At the DFT (r2SCAN) level, orthorhombic PtRb₂As₂ [Cmcm] shows a high-frequency dielectric constant ε_∞ of 7.40. At the hybrid DFT (HSE06) level, tetragonal TiPdBa₂O₅ [P4/mmm] shows a calculated E_g of 2.46 eV. At the r2SCAN+rVV10 level, Ag2SnCl6 [P-31m] shows an incompressibility of 48 GPa. At the HSE06+D3 level, Ga5As5H5I2BrCl2 [P3m1] shows a calculated E_g of 1.42 eV.